Q: What does PBE give for the (10-10) surface of intermetallic CoCu in P63/mmc, hexagonal (4.3 Å thick film)?
A: The net magnetic moment μ is 0.88 Bohr magnetons per atom.

Q: What does PBEsol give for the (100) surface of ZrTiGe2Si2 in C2 (6.6 Å film)?
A: The surface energy is 1.73 J/m².

Q: What does SevenNet-l3i5 (machine-learned potential) give for BaNi2As2 (barium nickel arsenide) in C2/m, monoclinic?
A: The ΔEf is -0.70 eV/atom.

Q: What does MEAM (force field) give for the (11-20) surface of FePt (iron platinum) in R-3m, rhombohedral (5.4 Å thick film)?
A: The surface energy is 2.63 J/m².